Calculated properties

PBEsol at r2SCAN's lattice run on monoclinic HfO2, Ca–S complex (Ca_Hf–S_O), net charge +4, oxygen site of coordination number 3, defect symmetry C1 (remark: the structure may be metastable in r2SCAN) finished: mean distance from S to 3 O neighbours (for the defect's S) = 1.584 Å